Nb4SrLi3O12 in No. 204 by vdW-DF-cx -> D(E) averaged from about 0.4 eV below to about 0.4 eV above EF 0.144 states/eV per atom
La4AuAg2Ga in R-3m, (11-20) surface, 7.9 Å film by r2SCAN meta-GGA -> average nearest-neighbour interatomic distance 3.163 angstrom, film thickness measured between the outermost atomic centers 5.449 angstrom, shortest nearest-neighbor distance 3.051 angstrom
CsCl-type ruthenium monosilicide, Ca substitutional on Ru, sublattice concentration 1/16 by r2SCAN meta-GGA -> energy of substitution 4.5 eV
Mo2Ti2NbS10 in No. 8, ultrathin sheet, 2 monolayers by HSE03 -> calculated VBM–CBM gap 0.0 eV
B2NAs in No. 5 by DFT-LDA -> calculated VBM–CBM gap 1.3 eV
AgZn2F5 in No. 63 by DFT (PBEsol) -> enthalpy of formation -1.9 eV/atom
Zr6O3N in No. 146 by r2SCAN meta-GGA -> volume per atom 14 Å3/atom
BiAu4Sr4Sb in No. 83 by HSEsol+SOC -> D(E) averaged from about 0.4 eV below to about 0.4 eV above EF 0.411 states/eV per atom